Simulation summary

formula	space group	theory	formation energy from the elements [eV atom⁻¹]
GaAlIn₂N₃Sb	Pm, No. 6	HSE06	-0.07
Sb₃AsNb₄O₁₆	P1, No. 1	r2SCAN	-2.24
AgPt₆Sb	Fm3̄m, No. 225	PBEsol	-0.11
HfNI	P4/nmm	rVV10	-1.51